[DFT-r2SCAN] SrCa2PbSe3S in P4/mmm: crystallographic density D_x = 4.83 g/cm3, E_compound − E_competing phases = 55 meV/atom, cohesive energy of the solid = 4.32 eV per atom
[optB86b-vdW] K4AuO in Cmcm: crystallographic density D_x = 2.92 g/cm3, E_compound − E_competing phases = 20 meV/atom, Fermi-level density of states = 0.20 per eV per atom
[r²SCAN+rVV10] InAl5Sb6 in Cm: crystallographic density D_x = 4.45 g/cm3, E_compound − E_competing phases = 47 meV/atom, cohesive energy of the solid = 3.36 eV per atom
[r²SCAN+rVV10] CuZn2 in P21/m: crystallographic density D_x = 8.46 g/cm3, cohesive energy of the solid = 2.59 eV per atom, Fermi-level density of states = 0.237 per eV per atom; vs measured: CuZn2 (danbaite, cubic): density = 7.36 g/cm³ (calculated from cell, X-ray)
[r²SCAN+rVV10] Cs2CdSnTe4 in I-42m: crystallographic density D_x = 5.39 g/cm3, E_compound − E_competing phases = -26 meV/atom, cohesive energy of the solid = 2.87 eV per atom
[r²SCAN+rVV10] Hg2SnSe4 in P212121: crystallographic density D_x = 6.95 g/cm3, E_compound − E_competing phases = 44 meV/atom, cohesive energy of the solid = 2.54 eV per atom; vs measured: Hg2SnSe4 (thiogallate (defect chalcopyrite), I-4): density = 7.03 g/cm³
[DFT-r2SCAN] 2H-GeC: crystallographic density D_x = 5.90 g/cm3, E_compound − E_competing phases = 373 meV/atom, cohesive energy of the solid = 5.37 eV per atom
[r²SCAN+rVV10] GeSi2As3 in Cmc21: crystallographic density D_x = 4.22 g/cm3, E_compound − E_competing phases = 27 meV/atom, cohesive energy of the solid = 3.88 eV per atom
[DFT-r2SCAN] TaFeCoBe in F-43m: crystallographic density D_x = 11.01 g/cm3, E_compound − E_competing phases = 141 meV/atom, cohesive energy of the solid = 5.39 eV per atom
[r²SCAN+rVV10] Sr7YO8 in Fm-3m: crystallographic density D_x = 5.25 g/cm3, E_compound − E_competing phases = 50 meV/atom, cohesive energy of the solid = 5.59 eV per atom, Fermi-level density of states = 0.15 per eV per atom
[DFT-r2SCAN] MgGe in Pnma: crystallographic density D_x = 4.04 g/cm3, cohesive energy of the solid = 2.93 eV per atom, Fermi-level density of states = 0.198 per eV per atom
[r²SCAN+rVV10] Tl2In10SnGe2Te19 in C2: crystallographic density D_x = 5.86 g/cm3, E_compound − E_competing phases = 33 meV/atom, cohesive energy of the solid = 3.01 eV per atom
[r²SCAN+rVV10] Ba4AgAs in R-3m: crystallographic density D_x = 4.05 g/cm3, E_compound − E_competing phases = 68 meV/atom, cohesive energy of the solid = 3.11 eV per atom, Fermi-level density of states = 0.51 per eV per atom
[DFT-PBEsol] LaAl2Si2 in P-3m1: crystallographic density D_x = 3.89 g/cm3, E_compound − E_competing phases = 16 meV/atom, Fermi-level density of states = 0.38 per eV per atom
[DFT-r2SCAN] Li3TaO4 in P2/c: crystallographic density D_x = 5.92 g/cm3, E_compound − E_competing phases = -23 meV/atom, cohesive energy of the solid = 5.71 eV per atom
[DFT-r2SCAN] Y2BiTe in R-3m: crystallographic density D_x = 7.00 g/cm3, E_compound − E_competing phases = 7 meV/atom, cohesive energy of the solid = 4.55 eV per atom, Fermi-level density of states = 0.41 per eV per atom